Rb2CdF4 [I4/mmm] by vdW-DF3-opt1 => computed direct gap Eg,dir 4.752 eV
MgCd3Se2Te2 [P3m1], under an applied pressure of 8 GPa by hybrid DFT (HSE06) => computed direct gap Eg,dir 1.618 eV